DFT results

compound & space group & functional & remark & volume [Å³ per atom] \\
\hline
Ba3CaSr4Cd8 & R3m, #160 & PET-OMat-S (machine-learned potential) & doubtful: it relaxed to a cell whose proportions differ from the given one's by over 8% & 40.2 \\
HfZr3Al2 & P-3m1 & PBEsol & - & 19.8 \\
orthorhombic Pt3Si & - & PBEsol & - & 14.6 \\
NiTa2F12 & P-1, #2 & r2SCAN+rVV10 & - & 12.9 \\